First-principles data

| compound | space group | system | theory | remark | substitutional energy [eV] |
|---|---|---|---|---|---|
| Ir5MgW4 | P4/mmm, #123 | Cr substitutional on W (Cr_W) (site 1 of 2), substituted fraction x = 1/16 | r2SCAN meta-GGA | - | 0.3 |
| HgZnS2 | P-4m2 | Ga substituting for Hg, 1 in 8 | r2SCAN+rVV10 | - | -0.3 |
| BCCuY | P4/nmm, #129 | Mn substitutional on Cu (Mn_Cu), substituted fraction x = 1/8 | GGA-PBEsol | - | 0.0 |
| uranium diantimonide (USb2) | P4/nmm, #129 | Bi substitutional on Sb (Bi_Sb) (8-fold site), substituted fraction x = 1/16 | MACE-MPA-0 (machine-learned potential) | - | 0.5 |
| Cd3HgS4 | P-4m2, #115 | Sb substitutional on S (Sb_S) (next to 4 Cd), substituted fraction x = 1/16 | PET-OMat-S+D3(BJ) (machine-learned potential) | - | 2.7 |
| Al5Ir4Pt | P4/mmm, #123 | Ge substitutional on Al (Ge_Al) (next to 8 Ir), substituted fraction x = 1/20 | r2SCAN meta-GGA | - | 2.4 |
| La2IrRhP2O2 | P-4m2 | In substituting for Rh, 1 in 4 | r2SCAN+rVV10 | doubtful: it includes the strain energy of another functional's geometry | 3.2 |
| CsCl-type CoSi | Pm-3m | Sn substituting for Co, 1 in 16 | r2SCAN+rVV10 | doubtful: it includes the strain energy of another functional's geometry | 3.4 |
| Ge3S2Se | P21/m, #11 | Cl substitutional on S (Cl_S) (site 2 of 2), substituted fraction x = 1/8 | MACE-MPA-0 (machine-learned potential) | doubtful: it includes the strain energy of another functional's geometry | -0.2 |
| Al3CoCuRh | C2, #5 | Ni substitutional on Rh (Ni_Rh), substituted fraction x = 1/4 | SevenNet-l3i5 (machine-learned potential) | - | 0.9 |
| CuAu-type copper indium sulfide | - | Mo substitutional on In (Mo_In), substituted fraction x = 1/8 | HSE06 hybrid DFT | doubtful: it includes the strain energy of another functional's geometry | 1.8 |
| RbCaH2F | P4/mmm | Cs substituting for Rb, 1 in 6 | r2SCAN meta-GGA | - | -0.1 |
| Ti3Pd5 | P4/mmm | Hf substituting for Pd (next to 9 Pd and 5 Ti), 1 in 20 | r2SCAN meta-GGA | - | 1.7 |
| AgCuAl6 | Fm-3m | Co substituting for Cu, 1 in 4 | DFT-LDA | doubtful: it includes the strain energy of another functional's geometry | -0.5 |
| SeSnTeZn | Cm, #8 | Sb substitutional on Se (Sb_Se), substituted fraction x = 1/9 | HSE06 hybrid DFT | doubtful: it includes the strain energy of another functional's geometry | 1.7 |
| CaI3Tl | - | Hg substitutional on Tl (Hg_Tl) in a sheet, substituted fraction x = 1/6 | r2SCAN meta-GGA | - | 1.7 |
| Co3FeNi8 | P-31m, #162 | Cu substitutional on Ni (Cu_Ni) (next to 3 Fe and 9 Ni), substituted fraction x = 1/24 | r2SCAN meta-GGA | - | 0.3 |
| Hf2SSe3 | P2/m, #10 | Br substitutional on S (Br_S), substituted fraction x = 1/4 | rev-vdW-DF2 | doubtful: it includes the strain energy of another functional's geometry | 0.3 |
| Cd4Hg2Se3Te3 | P3m1, #156 | Ag substitutional on Hg (Ag_Hg) (next to 1 Se and 3 Te), substituted fraction x = 1/6 | OFR2 | doubtful: it includes the strain energy of another functional's geometry | 0.4 |
| Ag3SiTe4 | I-42m, #121 | Ga substitutional on Si (Ga_Si), substituted fraction x = 1/5 | r2SCAN meta-GGA | - | -0.5 |
| Ag4BiSb | F-43m, #216 | Sn substitutional on Bi (Sn_Bi), substituted fraction x = 1/4 | PET-OMat-S (machine-learned potential) | - | 0.0 |
| N4NbTa2V | P-6m2, #187 | C substitutional on N (C_N) (next to 3 Ta and 3 V), substituted fraction x = 1/16 | HSE06 hybrid DFT | doubtful: it includes the strain energy of another functional's geometry | 1.6 |
| AgAu5Ga | P4/mmm, #123 | Li substitutional on Ga (Li_Ga), substituted fraction x = 1/4 | PET-OMAD-S (machine-learned potential) | - | -0.1 |
| CuPd2Zr | Pmmn, #59 | Hf substitutional on Zr (Hf_Zr), substituted fraction x = 1/8 | HSE06 hybrid DFT | - | 0.0 |